| Compound | System | Theory | Remark | Result |
|---|---|---|---|---|
| surface reaction CHCHCHCHC_ads → CCHCHCHC_ads + H_ads on single-crystal Ru(10$\bar{1}$5) | - | RPBE//rev-vdW-DF2 | - | activation energy (E$_{a}$) relative to the adsorbed reactant state 0.07 eV |
| I-elimination step cyclo[CH(SiI)CHCHCHCH]* → cyclo[CH(Si)CHCHCHCH]* + I* on a NiSi(111) slab with Ni/Si termination | - | RPBE//rev-vdW-DF2 | the surface itself rearranges | activation energy (E$_{a}$) relative to the adsorbed reactant state 0.31 eV |
| the reaction Ta(CH3)F4* → TaF4* + CH3* on Al-terminated Al3Ta(110) | - | rev-vdW-DF2 | this method missed its lab check | activation energy (E$_{a}$) relative to the adsorbed reactant state 0.26 eV |
| the reaction AlH2I* → AlHI* + H* on Mo(110) | - | RPBE//rev-vdW-DF2 | a bond is so stretched that an adsorbate may be little more than its pieces | activation energy (E$_{a}$) relative to the adsorbed reactant state 0.07 eV |
| the reaction Mo(C6H6)* → Mo(cyclo[CCHCHCHCHCH])* + H* on Si-terminated hexagonal MoSi2(10-11) | - | optB88-vdW//rev-vdW-DF2 | the same calculation in rev-vdW-DF2 missed its lab check | activation energy (E$_{a}$) relative to the adsorbed reactant state 2.06 eV |
| CH$_{2}$C* → CHC* + H* on Al/Ni-terminated NiAl(110) | - | r2SCAN+rVV10//rev-vdW-DF2 | the same calculation in rev-vdW-DF2 missed its lab check | activation energy (E$_{a}$) relative to the adsorbed reactant state 0.83 eV |
| cleavage of hydrogen from surface-bound SiHI, with SiI and H both staying adsorbed, on NbSi$_{2}$(10$\bar{1}$2) terminated by silicon | - | optB88-vdW//rev-vdW-DF2 | the same calculation in rev-vdW-DF2 missed its lab check | activation energy (E$_{a}$) relative to the adsorbed reactant state 0.04 eV |
| SiH$_{2}$OCH(CH$_{2}$N(CH$_{3}$)$_{2}$)(CH$_{3}$)* → SiHOCH(CH$_{2}$N(CH$_{3}$)$_{2}$)(CH$_{3}$)* + H* on the Ni(111) surface | - | optB88-vdW//rev-vdW-DF2 | the same calculation in rev-vdW-DF2 missed its lab check | activation energy (E$_{a}$) relative to the adsorbed reactant state 0.05 eV |
| the reaction CN* → C* + N* on Rh(111) | - | optB88-vdW//rev-vdW-DF2 | the same calculation in rev-vdW-DF2 missed its lab check | activation energy (E$_{a}$) relative to the adsorbed reactant state 1.52 eV |
| the reaction AlH* → Al* + H* on Al-terminated θ-CuAl2(001) | - | rev-vdW-DF2 | this method missed its lab check | activation energy (E$_{a}$) relative to the adsorbed reactant state 0.43 eV |
| I transfer from Al(CH$_{3}$CH(CH$_{2}$)CH$_{3}$)3I* to the Al-terminated γ-TiAl(110) surface to give Al(CH$_{3}$CH(CH$_{2}$)CH$_{3}$)3* and I* | - | r2SCAN+rVV10//rev-vdW-DF2 | the same calculation in rev-vdW-DF2 missed its lab check; the slab's lower magnetic state isn't used | activation energy (E$_{a}$) relative to the adsorbed reactant state 0.33 eV |
| surface reaction SiHCl$_{2}$_ads → SiCl$_{2}$_ads + H_ads on single-crystal W(110) | - | optB88-vdW//rev-vdW-DF2 | the same calculation in rev-vdW-DF2 missed its lab check; further bonds break past the saddle | activation energy (E$_{a}$) relative to the adsorbed reactant state 0.14 eV |
| CHNH* → CNH* + H* on Si/Ti-terminated Ti$_{5}$Si$_{3}$(0001) | - | rev-vdW-DF2 | this method missed its lab check; the program warned about an electronic state; the barrier may be too low, as DFT didn't follow the whole path | activation energy (E$_{a}$) relative to the adsorbed reactant state 1.10 eV |
| CCHCHCHCHC* dissociation to CHCHCHC* + CHC* on Si-terminated TiSi$_{2}$ (C54) (111) | - | optB88-vdW//rev-vdW-DF2 | the same calculation in rev-vdW-DF2 missed its lab check; the barrier may be far too high, as the path may not begin at the reactant's lowest pose | activation energy (E$_{a}$) relative to the adsorbed reactant state 1.16 eV |
| surface reaction CF$_{3}$CHO_ads → CF$_{3}$CO_ads + H_ads on single-crystal Ir(211) | - | RPBE//rev-vdW-DF2 | - | activation energy (E$_{a}$) relative to the adsorbed reactant state 0.26 eV; E$_{a}$,app (from the gas-phase reactant) -0.77 eV |
| NO* → N* + O* on Ni-terminated δ-Ni$_{2}$Si(100) (b < a < c setting) | - | rev-vdW-DF2 | this method missed its lab check | activation energy (E$_{a}$) relative to the adsorbed reactant state 1.03 eV |
| the reaction Sc(CH3C(CH2)CH3)Cp2* → ScCp2* + CH3C(CH2)CH3* on Al/Sc-terminated Al3Sc(111) | - | rev-vdW-DF2 | this method missed its lab check; the path may rise further; only an estimate, as no saddle converged | activation energy (E$_{a}$) relative to the adsorbed reactant state 0.04 eV |
| cleavage reaction CCCC(a) → 2 C2(a) at the Ru/Si-terminated RuSi(110) surface (structure type CsCl) | - | RPBE//rev-vdW-DF2 | the surface itself rearranges | activation energy (E$_{a}$) relative to the adsorbed reactant state 1.10 eV |
| formation of Mo(NH$_{2}$)F$_{3}$* and F* from Mo(NH$_{2}$)F$_{4}$* on the Mo/N-terminated β-Mo$_{2}$N(001) slab | - | r2SCAN+rVV10//rev-vdW-DF2 | the same calculation in rev-vdW-DF2 missed its lab check; may include the slab's own magnetism | activation energy (E$_{a}$) relative to the adsorbed reactant state 0.94 eV |
| elementary step CoH(PF$_{3}$)$_{3}$* → CoH(PF$_{3}$)$_{2}$* + PF$_{3}$* on CoSi(100) with mixed Co/Si termination | - | rev-vdW-DF2 | this method missed its lab check | activation energy (E$_{a}$) relative to the adsorbed reactant state 0.33 eV |
| surface reaction CF$_{2}$C(O)CC(CF$_{3}$)O_ads → CF$_{3}$C(O)CC(CF)O_ads + F_ads on single-crystal Cu(111) | - | rev-vdW-DF2 | this method missed its lab check | activation energy (E$_{a}$) relative to the adsorbed reactant state 0.80 eV |
| reaction Ir(acac)2* → Ir(CH3C(O)CHC(CH2)O)(acac)* + H* on Si-terminated IrSi(011) (axes b < a < c) | acac: acetylacetonate | optB88-vdW//rev-vdW-DF2 | the same calculation in rev-vdW-DF2 missed its lab check | activation energy (E$_{a}$) relative to the adsorbed reactant state 0.65 eV |
| the reaction SiFN(CH3)2* → SiN(CH3)2* + F* on Si-terminated NiSi2(111) | - | RPBE//rev-vdW-DF2 | - | activation energy (E$_{a}$) relative to the adsorbed reactant state 0.63 eV |
| reaction BC* → B* + C* on Al/Co-terminated CoAl(110) | - | rev-vdW-DF2 | this method missed its lab check; the saddle has no imaginary mode on a rigid slab | activation energy (E$_{a}$) relative to the adsorbed reactant state 0.78 eV |